[HSE06+D3(BJ)] Hf3Ti2Se9Te in No. 156: DOS within ~0.4 eV of EF = 0.170 states/eV per atom
[r2SCAN] SrRuSi3 in No. 107: DOS within ~0.4 eV of EF = 0.468 states/eV per atom
[PBEsol] Fe3Ni5 in No. 160, point defect Al_Ni (site 1 of 5), 5% Al-doped: DOS within ~0.4 eV of EF = 1.280 states/eV per atom, near-EF spin polarization = -35.29 %, net spin magnetisation per cell = 38.97 Bohr magnetons, highest spin moment of any atom = 2.427 Bohr magnetons
[r2SCAN] NdTe2 in P4/nmm (remark: doubtful): DOS within ~0.4 eV of EF = 0.649 states/eV per atom
[r2SCAN] Nb5Ga2Sb in No. 140, point defect Nb_i^0, 32 atoms/cell: DOS within ~0.4 eV of EF = 0.443 states/eV per atom
[HSE06] W5MoN6 in P3m1, Ta substituting for W (site 5 of 5), 1 in 20: DOS within ~0.4 eV of EF = 0.533 states/eV per atom
[TM] lacunar spinel Mo4GaS8 in No. 216, point defect Se_S (3-fold site), 12.5% Se-doped (remark: doubtful: the cells may differ in a second way, such as a distortion that only some of them made, so their differences needn't come from the stated change): DOS within ~0.4 eV of EF = 0.463 states/eV per atom
[MS2] Nb3CrAl2C2 in No. 156: DOS within ~0.4 eV of EF = 0.433 states/eV per atom
[r2SCAN] LaRhGa in No. 194, point defect V_La^0, 24 atoms/cell (remark: doubtful: the average over energy may be far from the value at the Fermi level itself, and can even change the other way): DOS within ~0.4 eV of EF = 0.663 states/eV per atom
[r²SCAN+rVV10] ZrTiTe4 in No. 10, point defect Bi_Zr, 1 of 4 replaced: DOS within ~0.4 eV of EF = 0.291 states/eV per atom
[MS0] YZr4Ru5 in P4/mmm: DOS within ~0.4 eV of EF = 0.275 states/eV per atom
[r2SCAN] Y2RhPt5 in Pbam, neutral Pt vacancy (site 1 of 3), 32-atom cell: DOS within ~0.4 eV of EF = 0.739 states/eV per atom
[r2SCAN] La2AuZn4Al3 in No. 115, point defect Sn_Al (5-fold site), 1 of 12 replaced: DOS within ~0.4 eV of EF = 0.426 states/eV per atom
[PBEsol] RhGa4Al in I4/mcm, Sn substituting for Al, 1 in 4: DOS within ~0.4 eV of EF = 0.354 states/eV per atom
[HISS] LaAu10Ag2 in No. 2, point defect Cd_Au (site 5 of 6), 1 of 20 replaced: DOS within ~0.4 eV of EF = 0.260 states/eV per atom
[MS2] Ti5Pd2NiSi8 in No. 6, point defect Ta_Ti (site 3 of 5), 20% Ta-doped: DOS within ~0.4 eV of EF = 0.463 states/eV per atom
[SG4] Nb2MoRu4Ag in No. 123: DOS within ~0.4 eV of EF = 0.762 states/eV per atom
[SOGGA] CaCu12 in No. 12: DOS within ~0.4 eV of EF = 0.320 states/eV per atom
[PBEsol] Sn3Ge7Si2 in No. 156, point defect V_Ge^0 (site 2 of 7), 36 atoms/cell: DOS within ~0.4 eV of EF = 0.236 states/eV per atom
[PBEsol] Ta2Mo3C2N3 in No. 156, point defect Nb_Mo (site 1 of 3), 1 of 12 replaced: DOS within ~0.4 eV of EF = 0.211 states/eV per atom
[r²SCAN+rVV10] Y2AuZn7 in No. 21, point defect Al_Zn (site 2 of 5), 1 of 21 replaced: DOS within ~0.4 eV of EF = 0.475 states/eV per atom
[HSE06] SnAsTe3 in No. 2: DOS within ~0.4 eV of EF = 0.296 states/eV per atom
[AM05] C15 ScAl2, point defect Hf_Sc, 1 of 8 replaced: DOS within ~0.4 eV of EF = 0.528 states/eV per atom
[HSEsol] La2Pd4Sn3Ge in No. 21: DOS within ~0.4 eV of EF = 0.443 states/eV per atom